Simulation summary

Within r2SCAN+SOC, a neutral S vacancy (next to 4 Mo) in Chevrel-phase YMo6S8 (R-3) (30-atom cell, from the pure elements) (remark: doubtful: it includes the strain energy of another functional's geometry) is found to have an E_f of 3.66 eV.
Within PBEsol, a neutral niobium monovacancy (12-fold site) in IrRu₅Nb₄ (P-1) (30-atom cell, from the pure elements) is found to have an E_f of 3.19 eV.
Within MACE-MPA-0 (machine-learned potential), neutral interstitial antimony in Ba₅Sb₃ (P6₃/mcm) (32-atom cell, Sb-rich) is found to have an E_f of -1.22 eV.
Neutral interstitial nickel in Ni₄PtIr₃Si₈ (Pm) (32-atom cell, from the pure elements) was studied in r2SCAN, where its E_f equals 0.28 eV.
A neutral sodium monovacancy (site 1 of 2) in CdPbNa₂Cl₆ (R3) (30-atom cell, from the pure elements) was studied in r2SCAN+rVV10, where its E_f equals 4.79 eV.
A neutral sulfur monovacancy in Ag₂BaGeS₄ (I222) (32-atom cell, from the pure elements) was studied in MACE-MPA-0+D3(BJ) (machine-learned potential), where its E_f equals 2.00 eV.
A neutral hydrogen monovacancy in LiF₂H (R-3m) (32-atom cell, from the pure elements) was studied in mBEEF (remark: doubtful: it includes the strain energy of another functional's geometry), where its E_f equals 3.80 eV.
Within MACE-MPA-0 (machine-learned potential), a neutral Ag-on-La antisite in La2Rh4AgAs3 (P-4m2) (30-atom cell, from the pure elements) is found to have an E_f of 3.17 eV.
Within PET-OMat-S (machine-learned potential), a neutral C vacancy (next to 6 Ta) in HfTa2VC3 (R3m) (28-atom cell, from the pure elements) is found to have an E_f of 0.69 eV.
Within r2SCAN+D3(BJ)-ATM, neutral oxygen in an interstitial position in TaHf₅C₂ (P3m1) (32-atom cell, from the pure elements) is found to have an E_f of -6.31 eV.
Within PBEsol, a neutral Ga vacancy (8-fold site) in Ca3Cu2Ga9 (C2/m) (28-atom cell, from the pure elements) is found to have an E_f of 1.24 eV.
A neutral gallium monovacancy (site 4 of 5) in Ga₇MgSr₂ (P-4m2) (30-atom cell, from the pure elements) was studied in r2SCAN-L (remark: doubtful: it includes the strain energy of another functional's geometry), where its E_f equals 1.07 eV.
Within r2SCAN, neutral antisite silicon on the titanium sublattice in Ni₅TiSi (P4/mmm) (28-atom cell, from the pure elements) is found to have an E_f of 0.15 eV.
A neutral gallium monovacancy (site 1 of 3) in SnGa₄Pt₃Sr₂ (P-4m2) (30-atom cell, from the pure elements) was studied in PET-OMAD-S (machine-learned potential), where its E_f equals 1.77 eV.
Neutral helium in an interstitial position in Au₃TlO₆ (C2/m) (30-atom cell, from the pure elements) was studied in HSE06+D3(BJ) (remark: doubtful: it includes the strain energy of another functional's geometry), where its E_f equals 0.53 eV.
A neutral Fe vacancy (next to 6 Fe, 4 Ti and 4 Zr) in ZrTi2Fe3 (P4/mmm) (54-atom cell, from the pure elements) was studied in PBEsol (remark: doubtful), where its E_f equals 1.31 eV.
A neutral copper monovacancy in Al₂CuPd (P4/mmm) (32-atom cell, from the pure elements) was studied in r2SCAN, where its E_f equals 0.49 eV.
Within AM05, a neutral antimony monovacancy (site 2 of 2) in Ga₇As₅Sb₂ (P1) (28-atom cell, from the pure elements) (remark: doubtful: it includes the strain energy of another functional's geometry) is found to have an E_f of 2.56 eV.
A neutral Cu vacancy in Ti2CuAl3 (R-3m) (48-atom cell, from the pure elements) was studied in BEEF-vdW (remark: doubtful: it includes the strain energy of another functional's geometry), where its E_f equals 1.68 eV.
Neutral antisite nickel on the silver sublattice (site 1 of 2) in Ag₃Ni₂PtO₆ (C2/m) (36-atom cell, from the pure elements) was studied in PBEsol (remark: doubtful), where its E_f equals 0.06 eV.
Neutral interstitial aluminum in AlAgY (P31m) (54-atom cell, from the pure elements) was studied in r2SCAN, where its E_f equals 1.74 eV.
Within r2SCAN+D3(BJ), a neutral chlorine monovacancy (site 3 of 3) in titanium(III) chloride (C2/c) (32-atom cell, Ti-rich) is found to have an E_f of 0.68 eV.
Within AM05, a neutral hafnium monovacancy in Ag₃HfS₄ (P-43m) (32-atom cell, from the pure elements) (remark: doubtful: it includes the strain energy of another functional's geometry) is found to have an E_f of 7.88 eV.
A neutral tin monovacancy in SnHgCu₂Se₃Te (Cm) (32-atom cell, from the pure elements) was studied in r2SCAN+SOC (remark: doubtful: it includes the strain energy of another functional's geometry), where its E_f equals 2.42 eV.